DFT results

[rev-vdW-DF2] MoZn6 (Fm-3m): shortest molybdenum-zinc distance = 2.712 Å, nearest-neighbour Zn-Zn distance = 2.712 Å